Computed values

crystal	case	method	remark	result
SiCl4(ads) → SiCl3(ads) + Cl(ads) on the Mo(321) surface	-	harmonic transition-state theory on rev-vdW-DF2	this method missed its lab check on barriers; further bonds break past the saddle	log10 of the forward rate constant in s⁻¹ (200 °C) 13.0; log10 of the forward rate constant in s⁻¹ (300 °C) 13.0; log10 of the forward rate constant in s⁻¹ (400 °C) 13.0; log10 of the backward rate constant in s⁻¹ (300 °C, per site at unit coverages) -7.3; log10 of the reaction probability per collision from the gas (300 °C) 0.0
reaction TiCpNCl* → TiNCl* + (Cp)* on N/Ti-terminated TiN(100)	-	harmonic transition-state theory on r²SCAN+rVV10//rev-vdW-DF2	the same calculation in rev-vdW-DF2 missed its lab check on barriers; DFT didn't follow the whole path	log10 of the forward rate constant in s⁻¹ (200 °C) 0.1; log10 of the forward rate constant in s⁻¹ (300 °C) 2.4; log10 of the forward rate constant in s⁻¹ (400 °C) 4.0; log10 of the backward rate constant in s⁻¹ (300 °C, per site at unit coverages) 11.7
splitting of Ru(PF2)2(PF3)2* into co-products Ru(PF2)2(PF3)* and PF3* on the (0001) face of ruthenium	-	harmonic transition-state theory on rev-vdW-DF2	this method missed its lab check on barriers	log10 of the forward rate constant in s⁻¹ (200 °C) 5.7; log10 of the forward rate constant in s⁻¹ (300 °C) 6.9; log10 of the forward rate constant in s⁻¹ (400 °C) 7.7
reaction Ti(N(CH3)2)* → Ti* + N(CH3)2* on Si-terminated C54-TiSi2(111)	-	harmonic transition-state theory on r²SCAN+rVV10//rev-vdW-DF2	the same calculation in rev-vdW-DF2 missed its lab check on barriers; the saddle has no imaginary mode on a rigid slab; the surface itself rearranges	log10 of the forward rate constant in s⁻¹ (200 °C) -2.5; log10 of the forward rate constant in s⁻¹ (300 °C) -0.1; log10 of the forward rate constant in s⁻¹ (400 °C) 1.6; log10 of the backward rate constant in s⁻¹ (300 °C, per site at unit coverages) 5.0
decomposition of surface-bound CNC(CH3)NC to surface-bound CNC(CH2)NC and H on Rh(111) with 9.9 coadsorbed O atoms per nm²	1.01 nm² cell	harmonic transition-state theory on r²SCAN+rVV10//rev-vdW-DF2	the same calculation in rev-vdW-DF2 missed its lab check on clean surfaces' barriers; the layer rearranges into a higher form than its reference, and a lower one may exist; the search may have missed a lower arrangement of the layer; the slab's lower magnetic state isn't used	log10 of the forward rate constant in s⁻¹ (200 °C) -11.2; log10 of the forward rate constant in s⁻¹ (300 °C) -7.2; log10 of the forward rate constant in s⁻¹ (400 °C) -4.3; log10 of the backward rate constant in s⁻¹ (300 °C, per site at unit coverages) 3.1
the reaction C6H6* → cyclo[CCHCHCHCHCH]* + H* on Al-terminated Al3Ti(110)	-	harmonic transition-state theory on optB88-vdW//rev-vdW-DF2	the same calculation in rev-vdW-DF2 missed its lab check on barriers	log10 of the forward rate constant in s⁻¹ (200 °C) -2.4; log10 of the forward rate constant in s⁻¹ (300 °C) 0.2; log10 of the forward rate constant in s⁻¹ (400 °C) 2.0; log10 of the backward rate constant in s⁻¹ (300 °C, per site at unit coverages) 4.0; log10 of the reaction probability per collision from the gas (300 °C) -10.2
dissociation step *CHC → *CH + *C on the (211) facet of Ir	-	harmonic transition-state theory on rev-vdW-DF2	this method missed its lab check on barriers	log10 of the forward rate constant in s⁻¹ (200 °C) -0.8; log10 of the forward rate constant in s⁻¹ (300 °C) 1.7; log10 of the forward rate constant in s⁻¹ (400 °C) 3.4; log10 of the backward rate constant in s⁻¹ (300 °C, per site at unit coverages) 3.5
the reaction Al(CH3CH(CH3)O)I2* → AlI2* + CH3CH(CH3)O* on Al-terminated γ-TiAl(110)	-	harmonic transition-state theory on r²SCAN+rVV10//rev-vdW-DF2	the same calculation in rev-vdW-DF2 missed its lab check on barriers; the slab's lower magnetic state isn't used	log10 of the forward rate constant in s⁻¹ (200 °C) 3.6; log10 of the forward rate constant in s⁻¹ (300 °C) 5.2; log10 of the forward rate constant in s⁻¹ (400 °C) 6.4; log10 of the backward rate constant in s⁻¹ (300 °C, per site at unit coverages) 8.1; log10 of the reaction probability per collision from the gas (300 °C) 0.0
decomposition of adsorbed Al(Me-amd)(CH3) to adsorbed Al(Me-amd) and CH3 fragments on the Al/Rh termination of RhAl(110)	Me-amd: N,N'-dimethylacetamidinate	harmonic transition-state theory on RPBE//rev-vdW-DF2	-	log10 of the forward rate constant in s⁻¹ (200 °C) 8.3; log10 of the forward rate constant in s⁻¹ (300 °C) 9.2; log10 of the forward rate constant in s⁻¹ (400 °C) 9.8; log10 of the backward rate constant in s⁻¹ (300 °C, per site at unit coverages) 6.4
on Co(0001), the step Co(CH3C(O)CHC(CH2)O)(a) → Co(a) + CH3C(O)CHC(CH2)O(a)	-	harmonic transition-state theory on r²SCAN+rVV10//rev-vdW-DF2	the same calculation in rev-vdW-DF2 missed its lab check on barriers	log10 of the forward rate constant in s⁻¹ (200 °C) 8.3; log10 of the forward rate constant in s⁻¹ (300 °C) 9.0; log10 of the forward rate constant in s⁻¹ (400 °C) 9.5; log10 of the backward rate constant in s⁻¹ (300 °C, per site at unit coverages) 12.6
the reaction Ta(NH)F2* + H* → Ta(NH)F* + HF* on N-terminated ε-TaN(10-11)	-	harmonic transition-state theory on optB88-vdW//rev-vdW-DF2	the same calculation in rev-vdW-DF2 missed its lab check on barriers; freeing the products takes more than this barrier; only an estimate, as no saddle converged; a reactant or product has no intact minimum	log10 of the forward rate constant in s⁻¹ (200 °C, per site at unit coverages) -18.6; log10 of the forward rate constant in s⁻¹ (300 °C, per site at unit coverages) -12.9; log10 of the forward rate constant in s⁻¹ (400 °C, per site at unit coverages) -8.8
reaction CH3* → CH2* + H* on Al-terminated RuAl(100) precovered with 5.6 CH3 per nm²	1.07 nm² cell	harmonic transition-state theory on r²SCAN+rVV10//rev-vdW-DF2	the same calculation in rev-vdW-DF2 missed its lab check on clean surfaces' barriers; the layer rearranges into a higher form than its reference, and a lower one may exist	log10 of the forward rate constant in s⁻¹ (200 °C) -4.0; log10 of the forward rate constant in s⁻¹ (300 °C) -1.1; log10 of the forward rate constant in s⁻¹ (400 °C) 0.9
surface reaction CH2C(CH)N(a) → CH2C(C)N(a) + H(a) on the Si termination of hexagonal MoSi2(10-11)	-	harmonic transition-state theory on rev-vdW-DF2	this method missed its lab check on barriers; the surface itself rearranges; the barrier may be far too high, as the path may not begin at the reactant's lowest pose	log10 of the forward rate constant in s⁻¹ (200 °C) 4.5; log10 of the forward rate constant in s⁻¹ (300 °C) 6.0; log10 of the forward rate constant in s⁻¹ (400 °C) 7.1; log10 of the backward rate constant in s⁻¹ (300 °C, per site at unit coverages) 7.6
reaction Ni(CH2CHCH2)(Cp)* → Ni(cyclo[CCHCHCHCH])(CH2CHCH2)* + H* on Al/Ni-terminated NiAl(110) precovered with 3.2 I per nm²	0.94 nm² cell	harmonic transition-state theory on RPBE//rev-vdW-DF2	the reactant is unbound in this method, so this means little	log10 of the forward rate constant in s⁻¹ (200 °C) -1.3; log10 of the forward rate constant in s⁻¹ (300 °C) 1.0; log10 of the forward rate constant in s⁻¹ (400 °C) 2.7
OC(O)CFO(ads) → CFC(O)O(ads) + O(ads) on the Cu(111) surface	-	harmonic transition-state theory on RPBE//rev-vdW-DF2	-	log10 of the forward rate constant in s⁻¹ (200 °C) -19.1; log10 of the forward rate constant in s⁻¹ (300 °C) -13.8; log10 of the forward rate constant in s⁻¹ (400 °C) -10.0; log10 of the backward rate constant in s⁻¹ (300 °C, per site at unit coverages) 7.8
dissociation step Al(N(CH3)2)3Br(ad) → Al(N(CH3)2)3(ad) + Br(ad) on the Al/Sc-terminated Al3Sc(111) slab	-	harmonic transition-state theory on RPBE//rev-vdW-DF2	-	log10 of the forward rate constant in s⁻¹ (200 °C) 11.5; log10 of the forward rate constant in s⁻¹ (300 °C) 12.1; log10 of the forward rate constant in s⁻¹ (400 °C) 12.5; log10 of the backward rate constant in s⁻¹ (300 °C, per site at unit coverages) 5.0